Simulation summary

Crystal; Symmetry; Case; Theory; Remark; Result
adsorbed AlCl₃ on Mo(111); -; -; optB88-vdW//rev-vdW-DF2; the same calculation in rev-vdW-DF2 missed its lab check on binding energies; "Gibbs adsorption energy within the harmonic approximation at 200 °C and 10 Pa -2.54 eV; Gibbs adsorption energy within the harmonic approximation at 300 °C and 10 Pa -2.28 eV; Gibbs adsorption energy within the harmonic approximation at 400 °C and 10 Pa -2.03 eV"
In_Pt defect 1.0 Å beneath the Si-terminated (011) surface of PtSi; -; In relaxes to an off-site position, axes chosen so that b < a < c; rev-vdW-DF2; -; "height of In relative to the top atomic plane of the clean surface 0.78 angstrom; Δr(In) relative to the lattice site 1.97 angstrom; shortest In–Pt distance 2.91 angstrom; shortest In–Si distance 3.00 angstrom; Bader charge of the indium atom 0.47 e; maximum host-atom displacement Δr_max 0.34 angstrom"
GaAs(110), with one OH on each top Ga and one H on each top As; -; etch step *AsH + HF(g) → F (on 1 Ga) + *AsH-H (HF splitting its H-F bond), 1.35 nm^2 surface supercell; ωB97M-V//r²SCAN+rVV10; "not checked against measurements; a higher saddle may lie on the way; the surface is metastable, as it has a lower form"; "activation barrier relative to the adsorbed state 1.67 eV; relative energy of the transition state, with the separated reactants as zero 0.87 eV; barrier height for the reverse reaction 0.81 eV"
amorphous oxide with a metal composition of In:Ga:Zn = 3:1:2; -; "O atom (bonded to 3 In; 3.96 Å from the defect) at interstitial H (charge +1; as a hydroxyl; nearest metals In at 2.6 Å, In at 2.7 Å, Ga at 2.9 Å, In at 3.0 Å and Ga at 3.1 Å)"; LAK on r²SCAN geometries; "such values missed their lab check; a learned potential made the glass"; ¹⁷O quadrupole coupling constant (C_Q) 4.78 MHz
hydroxylated (1̄11) face of monoclinic-phase ZrO₂ bearing 4.5 bridging OH groups per square nanometer; -; "C atom (in C3H5O2; bonded to 2 H and 2 C) of reacted EtCOOH (split into C3H5O2 (on Zr) and H (on O)), adsorbate coverage of 0.75 per nm²"; HSE06 ΔSCF on r²SCAN+rVV10 geometries; "not checked against measurements; other products may be lower"; core-level C 1s binding-energy shift (relative to C bonded to 2 H and 2 C in gaseous EtCOOH) -1.56 eV
tetragonal CuAl₂(111); I4/mcm; outer planes as cut: Al/Al2/Al/Cu2 at depths of 0.0/0.6/1.2/1.4 Å, axes: 6.0 × 6.0 × 4.9 Å; optB88-vdW//rev-vdW-DF2; not checked against measurements; surface energy γ (at mid-range chemical potentials) 1.19 J/m^2
gas-phase reaction Al(C2H5)2(acac) → Al(C2H5)2 + acac; -; acac: acetylacetonate; CCSD(T)//PBE0-D3(BJ); not checked against measurements; reaction enthalpy ΔrH at T = 298 K 577.5 kJ/mol
gas-phase release of a singly charged fluorine cation from SF₂Br⁺ to form SFBr; -; -; ωB97M-V//ωB97X-D3(BJ); not checked against measurements; dissociation energy (T = 0 K) 11.52 eV
low-density a-InGaZnO₄ model with ρ = 4.75 g·cm⁻³; -; 96 O atoms, quenched, defect-free, sample ID 7; r²SCAN; "not checked against measurements; a learned potential made the glass"; "mean initial-state ΔEB(O 1s) for the 6 sites with 2 In + 2 Zn coordination (zero at the mean of all O sites) 0.25 eV; mean initial-state ΔEB(O 1s) for the 7 sites with 1 In + 2 Ga coordination (zero at the mean of all O sites) 0.07 eV; mean O 1s core-level binding-energy shift for the 18 sites with 1 In, 1 Ga and 1 Zn nearest neighbors (initial state, relative to the mean of all O sites) -0.10 eV; mean O 1s core-level binding-energy shift for the 6 sites with 1 In, 1 Ga and 2 Zn nearest neighbors (initial state, relative to the mean of all O sites) 0.14 eV; mean initial-state ΔEB(O 1s) for the 3 sites with 1 In + 2 Zn coordination (zero at the mean of all O sites) -0.44 eV"
superlattice of alternating rutile TiO₂ and SiO₂ layers in the (100) orientation; -; alternating 1 and 3 cation planes, relaxed to zero stress, space group P2/m, ideal rutile axes, single-domain response at constant strain and 0 K; PBEsol; "the same calculation in r2SCAN+rVV10 missed its lab check; undoped rutile TiO2 comes out much too soft"; "lowest principal static dielectric constant 16.0; middle eigenvalue of the static dielectric tensor 18.4; static dielectric constant εs (largest principal component) 160"
pyridine adsorbed on Ir(111), with a quarter layer of O in fcc hollows (2×2); -; associative (non-dissociative) adsorption at 0.98 nm⁻²; r²SCAN+rVV10; at best metastable, as a reacted form is lower in r2SCAN+rVV10; "adsorbate net charge from Bader analysis 0.18 e; ΔΦ -1.60 eV"
Sb_Ta defect 4.0 Å beneath the Al-terminated (110) surface of Al₃Ta; -; Sb shifts off the site during geometry optimization; rev-vdW-DF2; -; "height of Sb relative to the top atomic plane of the clean surface -2.95 angstrom; Δr(Sb) relative to the lattice site 1.02 angstrom; shortest Sb–Al distance 2.76 angstrom; shortest Sb–Ta distance 3.13 angstrom; Bader charge of the antimony atom -1.25 e; maximum host-atom displacement Δr_max 0.90 angstrom"
anatase TiO2 with 2 B for Ti and 1 O vacancy in 16 formula units; -; lowest arrangement found, stress-free, space group P-1, the ideal anatase cell's axes a ≤ b; PBEsol; the same calculation in r2SCAN+rVV10 missed its lab check; "soft phonon frequency for polarization along a 261 cm⁻¹; frequency of the soft mode polarized along b 209 cm⁻¹; frequency of the c-polarised soft phonon 305 cm⁻¹; soft-mode fraction of the ionic dielectric tensor component ε_ion,aa 0.14; fraction of the b-axis ionic permittivity due to the soft mode 0.26; relative contribution of the soft mode to the lattice dielectric constant along c 0.23"
non-crystalline Si₃N₄ with 4.3 surface NH₂ and 4.3 surface NH per square nanometer; -; "reaction N-H* + Ru(PhEt)(Et-chd) → N-Ru(Et-chd)(PhEt·H)* (Ru(PhEt)(Et-chd) = (1-ethyl-1,4-cyclohexadiene)(ethylbenzene)ruthenium) at a full inhibitor layer of acetic acid (bound by AcOH + NH2* → C2H3O2* + NH3; 4.3 per nm²), less one molecule per cell,, 1.16 nm² supercell, gas pressure 10 Pa"; transition-state theory on HSE06-D3(BJ)//r²SCAN+rVV10; "not checked against measurements; a spectator ligand has slipped on or left its metal; an unconfirmed saddle; crowded by its periodic images; its edge-sharing tetrahedra may be unusually reactive; one patch of a glass that a learned potential made; the slab has a lower form; with estimated vibrations"; log10 of the first-order rate constant for reaction of the adsorbed species, in s⁻¹, at 250 °C -13.5
CH₃NCNCH₃ adsorbed on a silicon-terminated CoSi₂(111) slab precovered with 5.4 chlorine atoms per nm²; -; cell cross-section 1.12 nm^2; rev-vdW-DF2; "the surface itself rearranges; the layer has a lower arrangement that the search missed"; "q_ads (Bader) -1.15 e; Δφ on adsorption -0.44 eV; wavenumber of the stiffest harmonic adsorbate mode 3044 cm⁻¹"
the reaction CNC* → CN* + C* on Co(0001); -; -; harmonic transition-state theory on optB88-vdW//rev-vdW-DF2; the same calculation in rev-vdW-DF2 missed its lab check on barriers; "log10 of the forward rate constant in s⁻¹ at 200 °C 8.9; log10 of the forward rate constant in s⁻¹ at 300 °C 9.7; log10 of the forward rate constant in s⁻¹ at 400 °C 10.3; lg(k_rev/s⁻¹) at 300 °C, site-normalised, unit coverages 3.4"